## free-standing (110) slab of tetragonal (P42/nmc) Hf₀.₅Zr₀.₅O₂ with 6 cation layers, indexed on a 3.6 × 3.6 × 5.2 Å cell, Hf and Zr in alternate planes, with 1 HF taken up on each face per 26 Å² cell
HSE06 on r2SCAN+rVV10 geometries results
remark: not checked against measurements; it may have no barrier to the lower form; sensitive to the arrangement of H; only metastable; the k-mesh can miss a band edge
electron affinity from the bulk CBM, averaged over both surfaces: 2.95 eV

## isolated slab with 2 metal-atom layers built from bulk P21/c HfO₂ in the (1̄11) orientation, bare
HSE06 on r2SCAN+rVV10 geometries results
remark: not checked against measurements; the k-mesh can miss a band edge
electron affinity from the bulk CBM, averaged over both surfaces: 2.14 eV